Q: What does the study of a defect (r²SCAN, against HSE06's band edges) give for calcium substituting for dysprosium in Dy9Y6H4O15F11 in Cm?
A: The dopant's formation energy in mid-gap is 1.32 eV.

Q: What does the study of a defect (r²SCAN+rVV10, against HSE06's band edges, with one trapped carrier's self-interaction removed) give for magnesium substituting for scandium in ScI2Cl in C2/m?
A: The dopant's formation energy in mid-gap is 1.02 eV.